## monoclinic KEuAu₂Al₂ in Cm
PBEsol+U results
remark: doubtful
D(E) averaged from about 0.2 eV below to about 0.2 eV above E_F: 0.412 states/eV per atom
spin polarisation in the vicinity of the Fermi level: -1.92 %